| Formula | Space group | Method | Remark | Formation enthalpy [eV per atom] |
|---|---|---|---|---|
| aluminum indium oxide Al₃In₅O₁₂ | P1 | SevenNet-0 (machine-learned potential) | - | -2.05 |
| ZnSnN₂ (zinc tin nitride) | Pca2₁ | PBE+D3(BJ) | doubtful: it includes the strain energy of another functional's geometry | 0.07 |
| Ac₄O₄BrCl₃ | I4mm | r2SCAN | - | -3.48 |
| AlIn2P2As | Cm | PBE+D3(BJ)+SOC | doubtful: it includes the strain energy of another functional's geometry | -0.27 |